[HSE06 ΔSCF on r2SCAN+rVV10 geometries] amorphous SiO2 with 4.1 OH per nm², surface O atom (bonded to Si, and to Si of the adsorbate; 0.4 Å below the adsorbate-free surface's top heavy atom) beside the adsorbed product of the step O-H* + Si(nPr)Cl3 → O-Si(nPr)Cl2* + HCl, coverage 0.69 per nm² (remark: its lab check passed, but had no case like this; one small patch, and a learned potential made the glass; the surface is metastable, as it has a lower form; the product may have lower forms): O 1s XPS peak position on a binding-energy scale zeroed at the adsorbate-free surface's vacuum level and calibrated with one measured line = 538.17 eV, O 1s BE shift from the substrate signal = 0.00 eV
[HSE06 ΔSCF on r2SCAN+rVV10 geometries] hydroxylated (-111) surface of monoclinic HfO2 with 2.3 terminal and 2.3 bridging OH groups per nm², O atom (bonded to C, and to Hf of the surface; one of 2 alike) of intact adsorbed tricarbonyl(1,3-cyclohexadiene)ruthenium, adsorbate coverage of 0.76 per nm² (remark: its lab check passed, but had no case like this): O 1s XPS peak position on a binding-energy scale zeroed at the adsorbate-free surface's vacuum level and calibrated with one measured line = 539.07 eV, O 1s BE shift from the substrate signal = 3.87 eV
[r2SCAN ΔSCF on r2SCAN+rVV10 geometries] bare amorphous InGaZnO4, surface O atom (bonded to Ga, and to C of the adsorbate; 0.4 Å above the adsorbate-free surface's top heavy atom) beside intact adsorbed W(CO)6, coverage 0.86 per nm² (remark: its lab check passed, but had no case like this; one small patch, and a learned potential made the glass; a bond of the surface opens): O 1s XPS peak position on a binding-energy scale zeroed at the adsorbate-free surface's vacuum level and calibrated with one measured line = 537.78 eV, O 1s BE shift from the substrate signal = 1.74 eV, O 1s core-level shift excluding final-state screening, relative to the same line of the substrate = 1.05 eV, final-state (screening) contribution to the O 1s binding energy shift from the substrate line = 0.69 eV
[r2SCAN ΔSCF on r2SCAN+rVV10 geometries] pristine (0001) facet of α-phase Al2O3, surface O atom (bonded to 3 Al, and to Si of the adsorbate; level with the adsorbate-free surface's top heavy atom) beside reacted SiH3Cl (split into SiH3 (on O) and Cl (on Al)), adsorbate coverage of 0.73 per nm² (remark: its lab check passed, but had no case like this; other products may be lower): O 1s XPS peak position on a binding-energy scale zeroed at the adsorbate-free surface's vacuum level and calibrated with one measured line = 537.26 eV, O 1s BE shift from the substrate signal = 1.93 eV, O 1s core-level shift excluding final-state screening, relative to the same line of the substrate = 1.62 eV, final-state (screening) contribution to the O 1s binding energy shift from the substrate line = 0.31 eV
[RPBE ΔSCF on r2SCAN+rVV10 geometries] Ir(111)-(2×2) with 0.25 ML of O in fcc sites, surface O atom (bonded to Ir, and to B of the adsorbate; 0.8 Å above the adsorbate-free surface's top heavy atom) beside intact adsorbed BCl3, adsorbate coverage of 0.98 per nm² (remark: its lab check passed, but had no case like this; partly dissociated, with a bond stretched by over 18%; a bond of the surface opens): O 1s core-electron binding energy (CEBE) from EF on a scale anchored to one measured line = 529.60 eV
[LAK ΔSCF on r2SCAN geometries] monoclinic HfO2(001) slab contacted on both sides by TiN(111), O atom (bonded to 3 Hf at 2.00 to 2.14 Å; 3.1 Å into the monoclinic HfO2(001) from the electrode's outer plane) in a stack (remark: atoms' shifts narrowly missed their lab check; one small model of the interface; the oxide's binding energies are probably too high): BE(O 1s) from the Fermi level after calibration against a single measured line = 530.89 eV
[r2SCAN ΔSCF on r2SCAN+rVV10 geometries] H-terminated 4H-SiC(0001) (one H per surface Si), O atom (in H3O4Ru; bonded to Ru) of reacted RuO4 (split into ORu (on C and Si) and 3 × OH (with H from the slab, on Si)), adsorbate coverage of 1.02 per nm² (remark: its lab check passed, but had no case like this; other products may be lower): O 1s XPS peak position on a binding-energy scale zeroed at the adsorbate-free surface's vacuum level and calibrated with one measured line = 534.19 eV